compound & case & theory & remark & IR intensity per cell with the field normal to the surface [km/mol] \\
\hline
α-cristobalite SiO$_2$(101) with a single-silanol density of 4.9 nm⁻² & band of the O-H stretch of weakly hydrogen-bonded OH bonded to Si (the higher in wavenumber of 2 such; 3 modes per cell) at the reacting site before the step O-H* + MoCl5 → O-MoCl4* + HCl, slab model with a cell area of 1.6 nm² & DFT (PBEsol) & not checked against measurements & 4.5 \\